Computed values

[r2SCAN+rVV10] tetragonal Ti5Re4Hg3 [P4/mmm]: density = 13.20 g/cm^3, formation energy with respect to competing phases = 42 meV per atom, cohesive energy = 5.21 eV/atom, density of states at the Fermi energy = 0.56 per eV per atom
[r2SCAN] monoclinic Zn24Be3S26 (010) surface [Cm]: specific surface energy = 0.52 J m⁻²
[r2SCAN] Y3IrTe2 [C2/m]: magnetic moment = 0.00 μB per atom
[r2SCAN] Y5MnSi3 [Pbcm]: density = 4.64 g/cm^3, formation energy with respect to competing phases = 178 meV per atom, cohesive energy = 4.73 eV/atom, density of states at the Fermi energy = 0.58 per eV per atom